{"formula": "the reaction BBB* → B2* + B* on Al-terminated Al3Ta(110)", "xc": "RPBE//rev-vdW-DF2", "activation barrier from the adsorbed reactant [eV]": 1.69}
{"formula": "CF4* dissociation to CF3* + F* at the (111) surface of rhodium", "xc": "optB88-vdW//rev-vdW-DF2", "remark": "the same calculation in rev-vdW-DF2 missed its lab check", "activation barrier from the adsorbed reactant [eV]": 1.96, "energy of the transition state relative to the gas-phase reactant [eV]": 1.73}
{"formula": "the reaction CH3C(CH2)CH2* → tmm* + H* on Ru(10-11)", "case": "tmm: trimethylenemethane", "xc": "optB88-vdW//rev-vdW-DF2", "remark": "the same calculation in rev-vdW-DF2 missed its lab check", "activation barrier from the adsorbed reactant [eV]": 0.41}
{"formula": "MoH(CO)2* dissociation to Mo(CO)2* + H* at the (110) surface of molybdenum", "xc": "optB88-vdW//rev-vdW-DF2", "remark": "the same calculation in rev-vdW-DF2 missed its lab check", "activation barrier from the adsorbed reactant [eV]": 0.22}